Calculated properties

Q: What does r2SCAN+D3(BJ)-ATM give for SrCdSSe [R3m, No. 160]?
A: The static dielectric constant is 17.1.

Task: estimate the r²SCAN result for wurtzite GaN [P63mc].
Answer: static dielectric constant 9.9
As measured, GaN (P63mc) has a static permittivity of 8.9 (2H).

Q: What does PBEsol give for Au2HgSiS2Se2 [C2, No. 5]?
A: The static dielectric constant is 12.1.

Q: What does PBEsol give for Ba3Sc2S6 (barium scandium sulfide) [I4/mmm, No. 139] (lattice parameters set to Ba3Lu2S6 values) (remark: doubtful)?
A: The static dielectric constant is 24.6.

Task: estimate the PBEsol result for KScSe2 (potassium scandium selenide) [R3m, No. 160].
Answer: static dielectric constant 15.3

Q: What does PBEsol give for ordered K0.5Li0.5TaO3 [Pmm2, No. 25]?
A: The static dielectric constant is 47.3.

Q: What does PBEsol give for Cu3VSe3Te [R3m] (remark: doubtful)?
A: The static dielectric constant is 10.3.

Q: What does r²SCAN give for β′-molybdic oxide [P21/c, No. 14]?
A: The static dielectric constant is 176.5.
In the lab, MoO3 (Pnma) shows a static permittivity of 35 (298 K).

Task: estimate the PBEsol result for BeZnS2 (beryllium zinc sulfide) [P-4m2, No. 115].
Answer: static dielectric constant 8.3

Q: What does PBEsol give for cubic zirconium oxide?
A: The static dielectric constant is 40.3.
In the lab, it shows a static permittivity of 29.3 (cubic).

Q: What does r²SCAN give for CsLiPdF6 (cesium lithium palladium fluoride) [P312, No. 149]?
A: The static dielectric constant is 5.2.

Q: What does r2SCAN+D3(BJ)-ATM give for ordered Ga0.75In0.25N [R3m, No. 160] (remark: doubtful)?
A: The static dielectric constant is 11.0.